{"formula": "Sc2Ag4Zn5", "sg": "Fmmm", "xc": "r2SCAN meta-GGA", "formation energy [eV/atom]": -0.16}
{"formula": "Co5Ga4Mn", "sg": "P4/mmm, no. 123", "xc": "r2SCAN meta-GGA", "plasma frequency [eV]": 3.91, "rms Fermi velocity ⟨v_F²⟩^(1/2) [×10⁵ m/s]": 4.39, "ρλ [×10⁻¹⁶ Ω m²]": 14.9, "minimum unscreened plasma frequency [eV]": 2.29, "maximum plasma energy ħω_p [eV]": 4.51, "figure of merit ρλ along the optimal transport axis [×10⁻¹⁶ Ω m²]": 11.3}